When the second TS of Si-N bond scission by the H2F3⁻ ion in aqueous solution (Si(NHSiH3)3-NH2 cluster model of silicon nitride) (3 further explicit waters, etchant at 1 mol/L, associative path; at this point: Si-N breaks and H transfer) is calculated with ωB97M-V/SMD//B3LYP-D4, the WBI(Si–N_leaving) is 0.13, the IAO charge on the central Si atom is 1.80 e and the IAO atomic charge on the departing N atom is -0.84 e.
We ran ωB97M-V/SMD//B3LYP-D4 on the second transition state in the aqueous cleavage of the Si-N bond of Si(NH2)2(OH)-NHSiH3 (a cluster model of silicon nitride) by acid hydrolysis with H3O⁺ (no further explicit waters, etchant at 1 mol/L, associative path; at this point: H transfer) and found that its WBI(Si–N_leaving) is 0.50, its IAO charge on the central Si atom is 1.83 e and its IAO atomic charge on the departing N atom is -1.09 e.
We ran ωB97M-V/SMD//B3LYP-D4 on the first activated complex in the rupture of the Si–N linkage of Si(OH)3-NHSiH3 (cluster representing silicon nitride) by H2O with the participation of H2SO4 in the aqueous phase (3 further explicit waters, etchant at 1 mol/L, its parts already together, associative path; at this point: Si-O forms) and found that its WBI(Si–N_leaving) is 0.51, its IAO charge on the central Si atom is 1.87 e, its IAO atomic charge on the departing N atom is -0.95 e and its Wiberg bond index of the forming Si–O bond is 0.21.
We ran ωB97M-V/SMD//B3LYP-D4 on the seventh intermediate in the aqueous cleavage of the Si-N bond of Si(NH2)3-NHSi(OH)3 (a cluster model of silicon nitride) by water (helped by H3PO4) (3 further explicit waters, etchant at 1 mol/L, associative path; at this point: adduct) and found that its WBI(Si–N_leaving) is 0.72, its IAO charge on the central Si atom is 1.74 e, its IAO atomic charge on the departing N atom is -1.22 e and its Wiberg index of the Si–O bond just formed is 0.68.
We ran ωB97M-V/SMD//B3LYP-D4 on the first intermediate along the reaction coordinate for breaking the Si-N bond of Si(NH2)(OH)2-NH2 (a cluster representing silicon nitride) with OH⁻ in aqueous medium (3 further explicit waters, etchant at 1 mol/L, associative path; at this point: adduct) and found that its WBI(Si–N_leaving) is 0.70, its IAO charge on the central Si atom is 1.79 e and its IAO atomic charge on the departing N atom is -1.00 e.
We ran ωB97M-V/SMD//B3LYP-D4 on the first transition state in the aqueous cleavage of the Si-N bond of Si(NH2)3-NHSiH3 (a cluster model of silicon nitride) by HF with acetic acid (3 further explicit waters, etchant at 1 mol/L, its parts already together, associative path; at this point: Si-F forms) and found that its WBI(Si–N_leaving) is 0.83, its IAO charge on the central Si atom is 1.76 e, its IAO atomic charge on the departing N atom is -1.17 e and its Wiberg bond index of the forming Si–F bond is 0.14.
When the first transition state in the aqueous cleavage of the Si-N bond of Si(NH2)3-NHSiH3 (a cluster model of silicon nitride) by H2SO4 (3 further explicit waters, etchant at 1 mol/L, its parts already together, associative path; at this point: Si-O forms) is calculated with ωB97M-V/SMD//B3LYP-D4, the WBI(Si–N_leaving) is 0.87, the IAO charge on the central Si atom is 1.79 e, the IAO atomic charge on the departing N atom is -1.20 e and the Wiberg bond index of the forming Si–O bond is 0.06.
We ran ωB97M-V/SMD//B3LYP-D4 on the tenth transition state in the aqueous cleavage of the Si-N bond of Si(NH2)3-NHSi(OH)3 (a cluster model of silicon nitride) by water (helped by H3PO4) (3 further explicit waters, etchant at 1 mol/L, associative path; at this point: Si-N breaks) and found that its WBI(Si–N_leaving) is 0.10, its IAO charge on the central Si atom is 1.80 e and its IAO atomic charge on the departing N atom is -1.03 e.
When the first transition state in the aqueous cleavage of the Si-N bond of Si(NH2)2(OH)-NHSiH3 (a cluster model of silicon nitride) by two HF (3 further explicit waters, etchant at 1 mol/L, its parts already together, associative path; at this point: Si-F forms) is calculated with ωB97M-V/SMD//B3LYP-D4, the WBI(Si–N_leaving) is 0.82, the IAO charge on the central Si atom is 1.82 e, the IAO atomic charge on the departing N atom is -1.18 e and the Wiberg bond index of the forming Si–F bond is 0.14.
When the second transition state in the aqueous cleavage of the Si-N bond of SiCl(OH)2-NHSiH3 (a cluster model of nitride with leftover Cl) by water (helped by H3PO4) (3 further explicit waters, etchant at 1 mol/L, associative path; at this point: 2 H transfers) is calculated with ωB97M-V/SMD//B3LYP-D4, the WBI(Si–N_leaving) is 0.64, the IAO charge on the central Si atom is 1.73 e and the IAO atomic charge on the departing N atom is -1.08 e.
We ran ωB97M-V/SMD//B3LYP-D4 on the first transition state in the aqueous cleavage of the Si-N bond of Si(NH2)2F-NHSiH3 (a cluster model of silicon nitride) by water (helped by F⁻) (3 further explicit waters, etchant at 1 mol/L, associative path; at this point: Si-O forms and H transfer) and found that its WBI(Si–N_leaving) is 0.77, its IAO charge on the central Si atom is 1.82 e, its IAO atomic charge on the departing N atom is -1.20 e and its Wiberg bond index of the forming Si–O bond is 0.18.
We ran ωB97M-V/SMD//B3LYP-D4 on TS3 of the aqueous SiF3-NHSiH3 + H3PO4 reaction (Si–N cleavage, cluster model of SiN_x) (3 further explicit waters, etchant at 1 mol/L, associative path; at this point: Si-O forms) and found that its WBI(Si–N_leaving) is 0.48, its IAO charge on the central Si atom is 2.00 e, its IAO atomic charge on the departing N atom is -0.94 e and its Wiberg bond index of the forming Si–O bond is 0.04.
When the intermediate in the aqueous cleavage of the Si-N bond of Si(NHSiH3)2(OH)-NHSiH3 (a cluster model of silicon nitride) by water (helped by HF) (3 further explicit waters, etchant at 1 mol/L, associative path; at this point: adduct) is calculated with ωB97M-V/SMD//B3LYP-D4, the WBI(Si–N_leaving) is 0.40, the IAO charge on the central Si atom is 1.76 e and the IAO atomic charge on the departing N atom is -0.93 e.
When the second transition state in the aqueous cleavage of the Si-N bond of Si(NHSiH3)2(OH)-NHSiH3 (a cluster model of silicon nitride) by F⁻ with NH4⁺ (3 further explicit waters, etchant at 1 mol/L, its parts already together, associative path; at this point: Si-N breaks) is calculated with ωB97M-V/SMD//B3LYP-D4, the WBI(Si–N_leaving) is 0.15, the IAO charge on the central Si atom is 1.84 e and the IAO atomic charge on the departing N atom is -0.99 e.
We ran ωB97M-V/SMD//B3LYP-D4 on the first TS on the Si-N cleavage pathway for H2PO4⁻ attack on the silicon nitride model cluster SiF3-NHSiH3 (solvent: water) (3 further explicit waters, etchant at 1 mol/L, associative path; at this point: Si-O forms) and found that its WBI(Si–N_leaving) is 0.86, its IAO charge on the central Si atom is 2.07 e, its IAO atomic charge on the departing N atom is -1.22 e and its Wiberg bond index of the forming Si–O bond is 0.04.
We ran ωB97M-V/SMD//B3LYP-D4 on the second transition state in the aqueous cleavage of the Si-N bond of Si(NHSiH3)2(OH)-NHSiH3 (a cluster model of silicon nitride) by F⁻ (3 further explicit waters, etchant at 1 mol/L, associative path; at this point: H transfer) and found that its WBI(Si–N_leaving) is 0.50, its IAO charge on the central Si atom is 1.77 e and its IAO atomic charge on the departing N atom is -1.03 e.
When the fourth transition state in the aqueous cleavage of the Si-N bond of Si(NH2)2F-NHSiH3 (a cluster model of silicon nitride) by water (3 further explicit waters, in pure water, associative path; at this point: H transfer) is calculated with ωB97M-V/SMD//B3LYP-D4, the WBI(Si–N_leaving) is 0.43, the IAO charge on the central Si atom is 1.81 e and the IAO atomic charge on the departing N atom is -0.94 e.
We ran ωB97M-V/SMD//B3LYP-D4 on the second transition state in the aqueous cleavage of the Si-N bond of Si(CH3)(NH2)2-NHSiH3 (a cluster model of SiCN) by HF with H3O⁺ (3 further explicit waters, etchant at 1 mol/L, its parts already together, associative path; at this point: 2 H transfers) and found that its WBI(Si–N_leaving) is 0.74, its IAO charge on the central Si atom is 1.70 e and its IAO atomic charge on the departing N atom is -1.15 e.
We ran ωB97M-V/SMD//B3LYP-D4 on the fifth intermediate in the aqueous cleavage of the Si-N bond of SiF3-N(SiH3)2 (a cluster model of silicon nitride) by water (helped by HF) (3 further explicit waters, etchant at 1 mol/L, associative path; at this point: adduct) and found that its WBI(Si–N_leaving) is 0.42, its IAO charge on the central Si atom is 2.00 e, its IAO atomic charge on the departing N atom is -1.10 e and its Wiberg index of the Si–O bond just formed is 0.75.
We ran ωB97M-V/SMD//B3LYP-D4 on the second transition state in the aqueous cleavage of the Si-N bond of SiF3-NHSiH3 (a cluster model of silicon nitride) by HF with acetic acid (3 further explicit waters, etchant at 1 mol/L, its parts already together, associative path; at this point: 2 H transfers) and found that its WBI(Si–N_leaving) is 0.65, its IAO charge on the central Si atom is 2.03 e and its IAO atomic charge on the departing N atom is -1.10 e.
When the first transition state in the aqueous cleavage of the Si-N bond of Si(NH2)2(OH)-N(SiH3)2 (a cluster model of silicon nitride) by water (3 further explicit waters, in pure water, associative path; at this point: Si-O forms and 2 H transfers) is calculated with ωB97M-V/SMD//B3LYP-D4, the WBI(Si–N_leaving) is 0.65, the IAO charge on the central Si atom is 1.74 e, the IAO atomic charge on the departing N atom is -1.35 e and the Wiberg bond index of the forming Si–O bond is 0.30.
We ran ωB97M-V/SMD//B3LYP-D4 on the fourth transition state in the aqueous cleavage of the Si-N bond of Si(NH2)2(OH)-NHSiH3 (a cluster model of silicon nitride) by HF with H3PO4 (3 further explicit waters, etchant at 1 mol/L, its parts already together, associative path; at this point: Si-N breaks) and found that its WBI(Si–N_leaving) is 0.06, its IAO charge on the central Si atom is 1.90 e and its IAO atomic charge on the departing N atom is -1.03 e.
We ran ωB97M-V/SMD//B3LYP-D4 on the first transition state in the aqueous cleavage of the Si-N bond of Si(NH2)F2-NH2 (a cluster model of silicon nitride) by water (3 further explicit waters, in pure water, associative path; at this point: Si-O forms) and found that its WBI(Si–N_leaving) is 0.82, its IAO charge on the central Si atom is 1.97 e, its IAO atomic charge on the departing N atom is -1.04 e and its Wiberg bond index of the forming Si–O bond is 0.04.
We ran ωB97M-V/SMD//B3LYP-D4 on the second transition state in the aqueous cleavage of the Si-N bond of Si(NH2)2-NH in the ring Si(NH2)2NH(SiH2NH)2 (a cluster model of silicon nitride) by water (helped by H3PO4) (3 further explicit waters, etchant at 1 mol/L, associative path; at this point: 2 H transfers) and found that its WBI(Si–N_leaving) is 0.78, its IAO charge on the central Si atom is 1.71 e and its IAO atomic charge on the departing N atom is -1.18 e.
When the third intermediate in the aqueous cleavage of the Si-N bond of Si(NH2)3-NHSi(NH2)3 (a cluster model of silicon nitride) by OH⁻ (3 further explicit waters, etchant at 1 mol/L, associative path; at this point: adduct) is calculated with ωB97M-V/SMD//B3LYP-D4, the WBI(Si–N_leaving) is 0.48, the IAO charge on the central Si atom is 1.71 e, the IAO atomic charge on the departing N atom is -0.98 e and the Wiberg index of the Si–O bond just formed is 0.72.
We ran ωB97M-V/SMD//B3LYP-D4 on the second transition state in the aqueous cleavage of the Si-N bond of Si(NH2)2(OH)-NHSiH3 (a cluster model of silicon nitride) by F⁻ (3 further explicit waters, etchant at 1 mol/L, associative path; at this point: H transfer) and found that its WBI(Si–N_leaving) is 0.47, its IAO charge on the central Si atom is 1.79 e and its IAO atomic charge on the departing N atom is -1.03 e.
We ran ωB97M-V/SMD//B3LYP-D4 on the second transition state in the aqueous cleavage of the Si-N bond of Si(NHSiH3)2F-NHSiH3 (a cluster model of silicon nitride) by HF with H3PO4 (3 further explicit waters, etchant at 1 mol/L, its parts already together, associative path; at this point: 2 H transfers) and found that its WBI(Si–N_leaving) is 0.55, its IAO charge on the central Si atom is 1.85 e and its IAO atomic charge on the departing N atom is -0.95 e.
We ran ωB97M-V/SMD//B3LYP-D4 on the first transition state in the aqueous cleavage of the Si-N bond of Si(NH2)3-NH2 (a cluster model of silicon nitride) by OH⁻ with N(CH3)4⁺ (3 further explicit waters, etchant at 1 mol/L, its parts already together, associative path; at this point: Si-O forms) and found that its WBI(Si–N_leaving) is 0.71, its IAO charge on the central Si atom is 1.70 e, its IAO atomic charge on the departing N atom is -0.99 e and its Wiberg bond index of the forming Si–O bond is 0.18.
When the fourth intermediate in the aqueous cleavage of the Si-N bond of SiF3-NHSiH3 (a cluster model of silicon nitride) by water (helped by ethylenediamine) (3 further explicit waters, etchant at 1 mol/L, associative path; at this point: adduct) is calculated with ωB97M-V/SMD//B3LYP-D4, the WBI(Si–N_leaving) is 0.38, the IAO charge on the central Si atom is 1.95 e, the IAO atomic charge on the departing N atom is -0.94 e and the Wiberg index of the Si–O bond just formed is 0.91.
We ran ωB97M-V/SMD//B3LYP-D4 on the first transition state in the aqueous cleavage of the Si-N bond of Si(NH2)2(OH)-NH2 (a cluster model of silicon nitride) by HF with H3O⁺ (3 further explicit waters, etchant at 1 mol/L, its parts already together, associative path; at this point: Si-F forms) and found that its WBI(Si–N_leaving) is 0.57, its IAO charge on the central Si atom is 1.86 e, its IAO atomic charge on the departing N atom is -0.81 e and its Wiberg bond index of the forming Si–F bond is 0.06.
When the first transition state in the aqueous cleavage of the Si-N bond of Si(NH2)3-NHSiH3 (a cluster model of silicon nitride) by HF2⁻ with NH4⁺ (3 further explicit waters, etchant at 1 mol/L, its parts already together, associative path; at this point: Si-F forms) is calculated with ωB97M-V/SMD//B3LYP-D4, the WBI(Si–N_leaving) is 0.81, the IAO charge on the central Si atom is 1.75 e, the IAO atomic charge on the departing N atom is -1.18 e and the Wiberg bond index of the forming Si–F bond is 0.13.
When the second intermediate in the aqueous cleavage of the Si-N bond of SiF3-NHSiH3 (a cluster model of silicon nitride) by F⁻ (1 further explicit water, etchant at 1 mol/L, associative path; at this point: adduct) is calculated with ωB97M-V/SMD//B3LYP-D4, the WBI(Si–N_leaving) is 0.38, the IAO charge on the central Si atom is 1.96 e, the IAO atomic charge on the departing N atom is -0.94 e and the Wiberg index of the Si–O bond just formed is 0.60.